Calculated properties

Q: What does r2SCAN+rVV10 give for CuScTe2 (P-3m1, trigonal) (spin-unpolarized)?
A: The shear modulus is 28.7 GPa and the Young's modulus is 75.4 GPa.

Q: What does r2SCAN+U give for CuBO2 (I-42d)?
A: The shear modulus is 92 GPa and the Young's modulus is 242 GPa.

Task: estimate the r2SCAN result for TiMoC2 (C2/m, monoclinic).
Answer: shear modulus 192 GPa and Young's modulus 471 GPa

Q: What does r2SCAN give for VO (Cmcm, orthorhombic)?
A: The shear modulus is 106 GPa and the Young's modulus is 269 GPa.

Q: What does r2SCAN give for CaMg2Sb2 (P-3m1)?
A: The shear modulus is 30 GPa and the Young's modulus is 72 GPa.

Task: estimate the r2SCAN result for ScZrP2 (P4/mmm, tetragonal).
Answer: shear modulus 81 GPa and Young's modulus 198 GPa

Task: estimate the r2SCAN result for NiCrO2 (C2/m).
Answer: shear modulus 67 GPa and Young's modulus 179 GPa

Task: estimate the r2SCAN result for KBa4Be2Ti2B6O18ICl2 (P4_2nm, tetragonal).
Answer: shear modulus 32.3 GPa and Young's modulus 80.8 GPa

Q: What does r2SCAN give for Cd2Te3O8 (C2/c, monoclinic)?
A: The shear modulus is 19 GPa and the Young's modulus is 48 GPa.

Q: What does r2SCAN give for RhGa3 (Cmcm, orthorhombic)?
A: The shear modulus is 41 GPa and the Young's modulus is 110 GPa.

Task: estimate the PBEsol result for La4AuIn (P4/mmm, tetragonal).
Answer: shear modulus 20 GPa and Young's modulus 52 GPa

Q: What does r2SCAN give for Y2O2(CO3) (Cmcm, orthorhombic)?
A: The shear modulus is 57 GPa and the Young's modulus is 151 GPa.